Calculated properties

Compound; Space group; Method; Remark; ΔEf [eV atom⁻¹]
CoGe2; Fm-3m; LAK; doubtful: it includes the strain energy of another functional's geometry; 0.2